PET-OMAD-S (machine-learned potential) run on monoclinic Cd3HgBeSTe4 (Pm) finished: polycrystalline shear modulus in the Voigt-Reuss-Hill approximation = 15.69 GPa, VRH Young's modulus = 42.24 GPa, ω_max(Γ) of the simulation cell = 463.1 cm^-1, enthalpy of mixing ΔH_mix from the R3m end members Cd4BeSTe4 and Hg4BeSTe4 = -2.430 meV per atom, ν_VRH = 0.346, isotropic aggregate V_P = 3.317 km s⁻¹
rev-vdW-DF2 run on orthorhombic PbClBr (Pnma) finished: computed E_g (direct) = 3.479 eV
HSE06 run on Ir2RhAl8, (001) film, around 11 Å in thickness, indices relative to the ordered structure's axes, outermost Al exchanged for Ti finished: electronic density of states near the Fermi level (within about 0.2 eV) = 0.212 states/eV per atom, spin polarisation of the electronic states near the Fermi level = 9.84 %, max. atomic spin moment m_s = 1.017 μ_B
HISS run on InGa3Se4, neutral V_Ga center (site 1 of 3) in a sheet, 32 atoms/cell finished: computed widest gap in the density of states around E_F = 1.816 eV, max. atomic spin moment m_s = 0.097 μ_B